| Formula | Space group | Functional | Remark | Intrinsic Seebeck coefficient at 600 K with DOS scattering [μV K⁻¹] | Intrinsic Seebeck coefficient at 900 K with DOS scattering [μV K⁻¹] |
|---|---|---|---|---|---|
| monoclinic Ag2Ga2Te3Se | C2 | r2SCAN+SOC | The undoped crystal's own electrons and holes change the coefficient by 10 μV/K or more up to 10¹⁸ per cm³ at 900 K, and the second set's often at heavier doping and lower temperature too. Those values hang on the gap, and on giving electrons and holes the same relaxation time. r2SCAN usually makes a gap too narrow. HSE06 gives these bands a gap of 1.11 eV | -563 | -373 |